Calculated properties

Formula; System; Theory; r_In–Br (bond formed during the reaction) [angstrom]; Mayer bond order of the In–Br bond formed in the reaction
gas-phase TiBr4 + In(CH3)3 ligand-exchange product complex before dissociation into Ti(CH3)Br3 and In(CH3)2Br; singlet; ωB97X-D3(BJ); 2.66; 0.47